Relaxed structures from a DFT study of the reaction CH3CH2I* → CH2CH2I* + H* on Mo(110) precovered with 8.9 Cl per nm²

They can include metastable forms and reference structures, such as a clean host or a free molecule. Learned potentials proposed many of the starting structures, and made any amorphous part.

A slab (Cl10Mo64), relaxed in rev-vdW-DF2 with the first 32 atoms held:
74
Lattice="10.9074 0 0 -3.6358 10.2836 0 0 0 27.5" pbc="T T F"
Mo 0 0 6
Mo 2.727 0 6
Mo 5.454 0 6
Mo 8.181 0 6
Mo -0.909 2.571 6
Mo 1.818 2.571 6
Mo 4.545 2.571 6
Mo 7.272 2.571 6
Mo -1.818 5.142 6
Mo 0.909 5.142 6
Mo 3.636 5.142 6
Mo 6.363 5.142 6
Mo -2.727 7.713 6
Mo 0 7.713 6
Mo 2.727 7.713 6
Mo 5.454 7.713 6
Mo 0.909 1.285 8.226
Mo 3.636 1.285 8.226
Mo 6.363 1.285 8.226
Mo 9.089 1.285 8.226
Mo 0 3.856 8.226
Mo 2.727 3.856 8.226
Mo 5.454 3.856 8.226
Mo 8.181 3.856 8.226
Mo -0.909 6.427 8.226
Mo 1.818 6.427 8.226
Mo 4.545 6.427 8.226
Mo 7.272 6.427 8.226
Mo -1.818 8.998 8.226
Mo 0.909 8.998 8.226
Mo 3.636 8.998 8.226
Mo 6.363 8.998 8.226
Mo 1.815 2.581 10.435
Mo 4.535 2.592 10.439
Mo 6.34 5.144 10.44
Mo 3.619 5.154 10.361
Mo 5.443 7.712 10.435
Mo -3.628 10.279 10.357
Mo 2.738 0.015 10.469
Mo 7.304 2.548 10.494
Mo -0.894 2.555 10.502
Mo -1.803 5.133 10.503
Mo 0.904 5.128 10.469
Mo -0.006 7.717 10.533
Mo 2.738 7.722 10.469
Mo 8.17 7.697 10.469
Mo 1.831 10.273 10.503
Mo 4.564 10.275 10.502
Mo 0.771 1.153 12.53
Mo 2.846 3.97 12.55
Mo 4.476 6.276 12.549
Mo 6.442 9.172 12.53
Mo 6.26 1.361 12.591
Mo 8.076 3.927 12.591
Mo 3.593 1.275 12.65
Mo 5.558 3.782 12.661
Mo -0.913 6.408 12.657
Mo 1.808 6.435 12.659
Mo 7.267 6.471 12.651
Mo -1.753 8.951 12.732
Mo 0.926 9.008 12.656
Mo 0.078 3.803 12.754
Mo 3.712 8.942 12.754
Mo 9.039 1.321 12.909
Cl 1.797 2.599 14.349
Cl 5.421 7.722 14.348
Cl 10.571 0.237 14.639
Cl 7.313 0.551 14.638
Cl 9.19 3.205 14.638
Cl 4.333 4.649 14.611
Cl 0.405 5.534 14.611
Cl -2.27 7.258 14.621
Cl 2.189 8.057 14.611
Cl -0.329 10.004 14.62
